Simulation summary

formula & symmetry & case & theory & ε(3+/2+) − E_v [eV] & ε(2+/1+) − E_v [eV] & ε(1+/1-) − E_v [eV] \\
\hline
MgO & Fm-3m & Ga on Mg's site next to Ti on Mg's site & r²SCAN & 2.13 & 3.81 & 4.75 \\